Calculated properties

crystal & case & functional & remark & result \\
\hline
bare silicon (100) with p(2×2) dimer buckling & one impact of a neutral 25 eV Ne atom, normal incidence, impact parameters 1.79 Å to top-layer Si and 0.84 Å to Si at depth 1.4 Å, slab at 0 K, depth measured from the topmost host atom, positive inward & r2SCAN molecular dynamics & one trajectory, not a mean & gain in potential energy (at 25.1 fs) 8.48 eV; gain in potential energy (at 28.5 fs) 7.82 eV; gain in potential energy (at 50.1 fs) 9.32 eV; gain in potential energy (at 87 fs) 16.10 eV; gain in potential energy (at 128.5 fs) 16.72 eV; gain in potential energy (at 167.9 fs) 13.44 eV \\
initially adsorbate-free Mo(100) slab with F added at an areal density of 1.3 nm⁻² & recoil ejection of MoF from the surface, 7.926 eV outward recoil normal to the surface applied to all of MoF including shared ligands, one trajectory, 9 Mo-Mo and 1 F-Mo bonds to the surface, Mo 1.69 Å below the highest atom, A = 0.79 nm², T = 0 K & r2SCAN molecular dynamics & - & gain in potential energy (at 167.04 fs) 6.48 eV; gain in potential energy (at 219.34 fs) 6.85 eV \\
reconstructed OH-terminated amorphous InGaZnO$_4$ after addition of HF at 5.2 per nm² & recoil ejection of Zn(OH2) from the surface, 14.45 eV recoil of Zn(OH$_2$) as a whole along the outward surface normal, with 2 Zn-O and 2 Zn-F bonds to the surface and Zn 2.09 Å below the highest atom, 1.16 nm² cell, 0 K, single trajectory & r2SCAN molecular dynamics & may be off, as the trajectory didn't conserve energy well; a learned potential made the glass & gain in potential energy (at 94.3 fs) 8.96 eV; gain in potential energy (at 126.86 fs) 10.04 eV; gain in potential energy (at 177.81 fs) 9.30 eV; gain in potential energy (at 235.62 fs) 10.27 eV \\
β-Si$_3$N$_4$(10$\bar{1}$0) surface, modified from bare by replacing 2 N with 3 O (3.0 nm⁻²) & recoil ejection of Si from the surface, Si kicked along the outward surface normal with 21.42 eV, bonded by 2 Si-N and 2 Si-O bonds, 0.88 Å beneath the topmost atom, 1.32 nm² supercell, T = 0 K, single trajectory & r2SCAN molecular dynamics & - & gain in potential energy (at 41.48 fs) 14.16 eV; gain in potential energy (at 52.23 fs) 15.76 eV; gain in potential energy (at 64.78 fs) 16.91 eV; gain in potential energy (at 81.27 fs) 17.06 eV; gain in potential energy (at 99.15 fs) 17.14 eV \\
W(110) surface, bare before 14.2 O per nm² were added & one impact of a neutral 25 eV Ar atom, normal impact, aimed 0.1 Å from the top W atom, perpendicular distances of the path 1.59 Å to O 1.2 Å above the top and 1.61 Å to O 1.2 Å above the top, slab temperature 0 K, depth zero at the host's highest atom, positive into the slab, negative above & r2SCAN molecular dynamics & one trajectory, not a mean & gain in potential energy (at 44.3 fs) 7.36 eV; gain in potential energy (at 54.9 fs) 9.98 eV; gain in potential energy (at 65.2 fs) 12.36 eV; gain in potential energy (at 75.4 fs) 10.04 eV; gain in potential energy (at 116.7 fs) 10.68 eV; gain in potential energy (at 323.9 fs) 7.90 eV \\
initially bare amorphous HfO$_2$, with O replaced by 2 F at 10.0 per nm² & recoil ejection of HfF from the surface, HfF (bridging ligands included) given a 21.07 eV kick normal to and out of the surface, 5 Hf-O, 2 Hf-F and 1 F-Hf bonds to the surface, Hf lying 3.97 Å below the top atom, 1.19 nm² lateral cell, 0 K, one MD run & r2SCAN molecular dynamics & may be off, as the trajectory didn't conserve energy well; a learned potential made the glass & gain in potential energy (at 13.11 fs) 2.39 eV; gain in potential energy (at 23.89 fs) 4.41 eV; gain in potential energy (at 38.15 fs) 6.34 eV; gain in potential energy (at 53.73 fs) 7.50 eV; gain in potential energy (at 71.16 fs) 8.82 eV; gain in potential energy (at 87.93 fs) 9.57 eV \\
WS$_2$ in the monolayer limit & one impact of a neutral 15 eV Ar atom, arriving at 90° to the surface plane, directed at a point 0.1 Å from the center of the broadest gap among the uppermost atoms, line of approach 1.73 and 1.87 Å from two top sulfur atoms, target at 0 K, depths beneath the host's outermost atom, negative toward the vacuum & r2SCAN molecular dynamics & one trajectory, not a mean & gain in potential energy (at 72.1 fs) 8.36 eV; gain in potential energy (at 86 fs) 5.75 eV; gain in potential energy (at 96.9 fs) 4.07 eV; gain in potential energy (at 107.2 fs) 4.24 eV; gain in potential energy (at 151.4 fs) 3.07 eV \\
bare amorphous Al$_2$O$_3$ & one impact of a neutral 25 eV Ar atom, θ = 0° from the surface normal, impact parameter b = 0.83 Å (O, depth 1.5 Å) and 1.21 Å (Al, depth 1.9 Å), T$_{slab}$ = 0 K, depth = 0 at the topmost host atom, negative above & r2SCAN molecular dynamics & one trajectory, not a mean; a learned potential made the glass & gain in potential energy (at 248.6 fs) 8.95 eV \\
initially bare Cu(110), then modified (added H: 1.4 per nm²) & recoil ejection of CuH from the surface, kick along the outward normal to the group CuH as a whole with ligands that it shared with its neighbours, which has 7 Cu-Cu and 2 H-Cu bonds to the surface and whose Cu lies 0.51 Å below the highest atom, 0.72 nm² cell at 0 K, one trajectory after a recoil of 4.787 eV & r2SCAN molecular dynamics & - & gain in potential energy (at 151.06 fs) 3.99 eV; gain in potential energy (at 195.06 fs) 4.12 eV \\
InP(100)-(2×2), ending in P dimers with one H each & recoil ejection of H from the surface, outermost H atom with 1 H-P bond to the surface, 3.532 eV recoil along the outward surface normal, 1.39 nm² cell, 0 K, single trajectory & r2SCAN molecular dynamics & - & gain in potential energy (at 2.22 fs) 1.27 eV; gain in potential energy (at 5.36 fs) 2.63 eV; gain in potential energy (at 10.44 fs) 3.12 eV; gain in potential energy (at 18.03 fs) 3.28 eV \\
α-quartz SiO$_2$(0001) with 9.7 geminal silanols per nm², F-substituted at 9.7 OH sites per nm² & one impact of a neutral 25 eV Ar atom, normal incidence, aimed 0.1 Å from the highest Si atom, on a line passing 0.91 Å from an F 1.3 Å above the top and 0.10 Å from an Si at the top, slab at 0 K, depths below the host's highest atom, negative above it & r2SCAN molecular dynamics & the total energy wasn't well conserved; one trajectory, not a mean & gain in potential energy (at 63.9 fs) 14.31 eV; gain in potential energy (at 127.5 fs) 13.37 eV; gain in potential energy (at 210.1 fs) 11.42 eV; gain in potential energy (at 251.5 fs) 9.25 eV; gain in potential energy (at 334.7 fs) 7.00 eV; gain in potential energy (at 376.5 fs) 6.03 eV \\
hydroxylated anatase TiO2(001), with 4.7 terminal OH per nm² & recoil ejection of O from the surface, single trajectory, O bonded to 2 Ti atoms of the slab and 1.62 Å lower than the highest atom, given 10.4 eV of kinetic energy along the outward normal, 1.28 nm² supercell, T = 0 K & r2SCAN molecular dynamics & - & gain in potential energy (at 4.92 fs) 1.48 eV; gain in potential energy (at 10.56 fs) 4.44 eV; gain in potential energy (at 16.55 fs) 6.58 eV; gain in potential energy (at 25.43 fs) 7.92 eV; gain in potential energy (at 37.43 fs) 8.75 eV; gain in potential energy (at 52.43 fs) 9.11 eV \\